DFT results

Compound  Symmetry  Method  Remark  top zone-centre optical mode [cm^-1]
ordered Zr0.5Ti0.5Si  Pmn21  PBEsol  without LO-TO splitting  434